{"formula": "LiFeCr₄S₈", "sg": "F-43m, #216", "xc": "DFT-r2SCAN", "rigidity modulus [GPa]": 37, "modulus of elasticity [GPa]": 96}